First-principles data

1. ramsdellite MnO2 [Pnma]: DFT-r2SCAN density 4.87 g/cm³, energy above competing phases 10 meV/atom, cohesive energy 4.97 eV/atom; vs experiment: density 4.83 g/cm³ (ramsdellite, measured specific gravity); MnO2 (phase not stated): cohesive energy 1299.1 kJ/mol (enthalpy of atomisation at 298 K)
2. CsNaS [P4/nmm]: DFT-r2SCAN density 3.44 g/cm³, energy above competing phases -41 meV/atom, cohesive energy 2.86 eV/atom
3. Ti3P [P4_2/n]: DFT-r2SCAN density 4.72 g/cm³, energy above competing phases -53 meV/atom, cohesive energy 5.29 eV/atom, states at Fermi level 0.61 per eV per atom; vs experiment: density 4.64 g/cm³ (X-ray)
4. SiBr2Cl2 [P21/c]: rev-vdW-DF2 density 2.80 g/cm³, energy above competing phases 5 meV/atom
5. Ge2Sb2Se5 [P-3m1]: r2SCAN+rVV10 density 5.81 g/cm³, energy above competing phases 41 meV/atom, cohesive energy 3.25 eV/atom
6. chalcopyrite CuAlS2 [I-42d]: r2SCAN+rVV10 density 3.53 g/cm³, energy above competing phases -53 meV/atom, cohesive energy 4.48 eV/atom; vs experiment: density 3.45 g/cm³
7. CsGa2 [P2_1/m]: r2SCAN+rVV10 density 4.96 g/cm³, energy above competing phases 103 meV/atom, cohesive energy 2.42 eV/atom, states at Fermi level 0.33 per eV per atom
8. Zr2Nb2C3 [R-3m]: DFT-r2SCAN density 7.08 g/cm³, energy above competing phases 19 meV/atom, cohesive energy 7.54 eV/atom, states at Fermi level 0.24 per eV per atom
9. BiMnVO5 [P-1]: r2SCAN+U density 5.80 g/cm³, energy above competing phases -20 meV/atom
10. Cr3PdN [P-4m2], no spin: DFT-r2SCAN density 8.32 g/cm³, cohesive energy 3.89 eV/atom, states at Fermi level 1.116 per eV per atom
11. powellite (calcium molybdate): r2SCAN+rVV10 density 4.34 g/cm³, cohesive energy 6.06 eV/atom; vs experiment: density 4.23 g/cm³ (powellite, specific gravity of mineral)
12. WC-type tantalum nitride: DFT-r2SCAN density 15.03 g/cm³, energy above competing phases 22 meV/atom, cohesive energy 7.71 eV/atom, states at Fermi level 0.03 per eV per atom; vs experiment: TaN (hexagonal, P-62m): cohesive energy 7.8 eV per atom (atomization enthalpy at 298 K, thermochemical cycle); TaN (ε, hexagonal, P-62m): density 14.3 g/cm³